Simulation summary

Ru$_3$Os (P6$_3$/mmc, #194) / DFT-r2SCAN / cell volume per atom 14 Å³ per atom
HfZr2N4 (Pnma) / r2SCAN+rVV10 / cell volume per atom 12 Å³ per atom
Lu$_4$AgHg$_3$ (I4/mmm, #139) / r2SCAN+rVV10 / cell volume per atom 23 Å³ per atom
LaCCl (C2/m, #12) / DFT-r2SCAN / cell volume per atom 24 Å³ per atom